DFT results

Formula & Case & Theory & Computed largest energy gap near the Fermi level [eV] & Computed HOMO-LUMO gap [eV] \\
\hline
haradaite (SrVSi2O7) & P_O center (site 4 of 4), 1 in 28 & DFT (r2SCAN) & 0.641 & 0.562 \\